Simulation summary

crystal, case, functional, remark, result
non-crystalline Si3N4 with surface concentrations [NH2] = 4.3 nm⁻² and [NH] = 4.3 nm⁻², "etch step (*N)2SiF2 + HF(g) + H2O(g) → (*N)SiF3 + *NH + H2O(g) (HF breaking the Si-N back bond, with H2O as the proton's relay; once the site has reacted with 1 HF), site: Si, initial bonds: F 1.59 Å, F 1.60 Å, N 1.71 Å, N 1.73 Å, bond broken: 1.71 Å, cell area: 1.16 nm²", transition-state theory on RPBE//r2SCAN+rVV10, "r2SCAN+rVV10 missed its lab check on barriers; a proton is already shared or passed in the adsorbed state; its edge-sharing tetrahedra may be unusually reactive; one patch of a glass that a learned potential made; one site of one small amorphous model; the surface is metastable, as it has a lower form", log10 of the rate constant in s⁻¹ for reaction from the adsorbed state at 25 °C -9.6; log10 of the rate constant in s⁻¹ for reaction from the adsorbed state at 250 °C -0.1; log10 of the rate constant in s⁻¹ for reaction from the adsorbed state at 600 °C 5.0
amorphous Ga-Zn oxide (Ga:Zn = 1:1), "Zn atom (with a share of the trapped electrons; neighbours O at 1.88, 2.09 and 2.23 Å; nearest metal Ga at 2.34 Å; 1.87 Å from the defect) at an O vacancy (charge 0; the missing O was bonded to 2 Ga and 1 Zn; nearest metals Ga at 1.4 Å, Zn at 1.9 Å, Ga at 2.0 Å, Ga at 3.3 Å and Ga at 3.4 Å)", DFT-r2SCAN, a learned potential made the glass, defect-induced increase in the s-electron population of the atom's sphere 0.12
atomic O on the Ru(0001) surface, "the most weakly bound atom of an adsorbed layer of 15.7 O atoms/nm² (9 per cell), with the others left on the surface, most stable site", rev-vdW-DF2, -, largest O-induced displacement of a host atom (all O atoms in the cell combined) 0.12 Å; host-lattice strain energy per cell due to all O atoms 0.86 eV
monoclinic HfO2, "Mg–Y defect pair (MgHf–YHf), charge 0, spin 1/2, about C1 symmetry, nucleus: Mg with 6 O at 1.98 to 2.30 Å, part of the defect, 2.3 Å from the atom with the most spin", DFT-HSE06, the isotropic part lacks core polarization, isotropic hyperfine constant a(²⁵Mg) 0.77 MHz; axial component b of the ²⁵Mg hyperfine tensor (A∥ = A_iso + 2b) -0.25 MHz